rev-vdW-DF2 gives the transition state for diffusion of C into the Si-terminated C49-TiSi2(021) surface (axes a < c < b, 1.2 C atoms/nm², between its most stable site up to 2.37 Å deep and that 2.37 to 4.73 Å deep) (remark: the real surface would probably be partly covered by its own adatoms) a Δz of C from the topmost clean-surface atoms (positive outward) of -3.93 Å, a d_min(C–Si) of 1.80 Å, a d_min(C–Ti) of 2.06 Å and a q_Bader(C) of -2.41 e.
rev-vdW-DF2 predicts that C(ads) on the Ti (0001) facet (1.9 × 10¹⁴ C atoms/cm², lowest-energy position) (remark: magnetic, but relaxed without spin) has a Δz of C from the topmost clean-surface atoms (positive outward) of 0.31 Å, a d_min(C–Ti) of 1.99 Å and a q_Bader(C) of -1.79 e.